Simulation summary

According to PBEsol, Sc2TiCo2 [I4/mmm] (remark: the magnetic order is undecided) has a maximum local magnetic moment of 0.46 μ_B, a magnetic polarization J of 0.00 T, an unsigned degree of spin polarisation at E_F of 0.0 % and a magnetic energy difference ΔE = E_other − E_FM (lowest-energy other order) of -3 meV per magnetic atom.

According to r²SCAN, Ca2Fe3As4 [Ibam] has a mass density of 5.19 g/cm3, a crystal binding energy relative to isolated atoms of 3.90 eV per atom and a N(E_F) of 0.22 per eV per atom.

At the r²SCAN level, Na5Co3O8 [C2/m] shows a mass density of 4.50 g/cm3, an energy above the lowest-energy combination of other phases of 24 meV atom⁻¹, a crystal binding energy relative to isolated atoms of 4.12 eV per atom and a N(E_F) of 0.20 per eV per atom.

According to r²SCAN, VSi2 [Fddd] has a magnetic moment of 0.00 μB per atom.

At the r²SCAN level, orthorhombic SrEuNb2O6 [Cmmm, no. 65] shows an average volume per atom of 13.0 Å³ per atom.

According to r2SCANh, BiO(N3) [P4/nmm] has a computed lowest direct bandgap of 3.36 eV, a computed E_g (with SOC) of 2.64 eV, a mass density of 5.56 g/cm3 and an energy above the lowest-energy combination of other phases of 411 meV atom⁻¹.

At the r2SCAN+U level, monoclinic K3CrO4 [C2, no. 5] shows a magnetic moment of 0.12 μB per atom.

According to r²SCAN, hexagonal ThCo3Zn2 [P6/mmm, no. 191] has an average volume per atom of 15.4 Å³ per atom.

According to r2SCAN+rVV10, orthorhombic RaSr2Bi2 [Pnma, no. 62] has a ΔH_f of -1.07 eV per atom.

According to r2SCAN+rVV10, PaCI [Pmmn] has a magnetic moment of 0.00 μB per atom.

According to r2SCAN+U, rhombohedral CsCoMnO4 [R3, no. 146] has a maximum local magnetic moment of 2.46 μ_B, a magnetic polarization J of 0.00 T and a magnetic energy difference ΔE = E_other − E_FM (lowest-energy other order) of -24.8 meV per magnetic atom.

According to an optimally tuned hybrid with spin-orbit coupling, orthorhombic Ba2OI2 [Ibam, no. 72] has a computed electronic band gap of 4.63 eV.